DFT results

r²SCAN gives ZnSc4N3 in P63/mmc a work of adhesion on sapphire(0001) (r2SCAN) of 0.95 J m-2 and a W_adh/(2γ_film) on a sapphire(0001) substrate calculated with r²SCAN of 0.33.